Calculated properties

r2SCAN+rVV10 run on K2BaSrSb2 in P-6m2, #187 finished: net magnetization = 0.00 μ_B/atom
PBE run on Cs2HfTe3 in C2/m, #12 finished: net magnetization = 0.00 μ_B/atom
PBE run on Li5MgSnBi in R3m, #160 finished: net magnetization = 0.00 μ_B/atom
r2SCAN+D4 run on XeF2 in I4/mmm finished: net magnetization = 0.00 μ_B/atom
r2SCAN+U run on Ba2FeRhO6 in R-3m, #166 finished: net magnetization = 0.20 μ_B/atom
PBE run on SnS in I41md, #109 finished: net magnetization = 0.00 μ_B/atom
r2SCAN+rVV10 run on VMnNi6 in P4/mmm, #123 finished: net magnetization = 0.62 μ_B/atom
PBEsol run on ThMoB4 in Cmmm finished: net magnetization = 0.00 μ_B/atom
r2SCAN+rVV10 run on Rb2PtI2Br4 in I4/mmm finished: net magnetization = 0.00 μ_B/atom
r²SCAN run on BaGdMo2N5 in P4/mmm (remark: the magnetic order is undecided) finished: net magnetization = 0.72 μ_B/atom
r2SCAN+U run on KCuO2 in Cmcm, #63 finished: net magnetization = 0.00 μ_B/atom
r²SCAN run on K2VAsO5 in P21/m, #11 finished: net magnetization = 0.00 μ_B/atom